| formula | case | theory | remark | vertical level above valence band of amorphous Al2O3 (charge +1 to 0) [eV] | relaxation energy after the vertical transition (charge +1 to 0) [eV] | vertical level above valence band of amorphous Al2O3 (charge 0 to +1) [eV] | relaxation energy after the vertical transition (charge 0 to +1) [eV] | mass-weighted displacement ΔQ between the charge states (+1/0) [amu^½ Å] |
|---|---|---|---|---|---|---|---|---|
| interstitial O atom in the vicinity of the a-Al2O3/a-SiO2 interface | 5.5 Å into the amorphous Al2O3 from interface 2, bonded to 1 O at charge +2, bonded to 2 Al at charge -2 | HSE06 | one site in one model; includes a wider rearrangement of the stack; not converged with the cell's size; this method missed its lab check; includes rebonding | 3.48 | 1.87 | -0.06 | 1.68 | 5.7 |